Computed values

Q: What does GW (G0W0@r2SCAN) give for In3AlAs2Sb2 (space group P-4m2) (on the lattice of In3AlP2Sb2)?
A: The computed band gap is 1.0 eV.

Task: estimate the HSE result for Pu₂SOF₂ (space group P4̄m2, No. 115) (remark: doubtful).
Answer: computed band gap 2.6 eV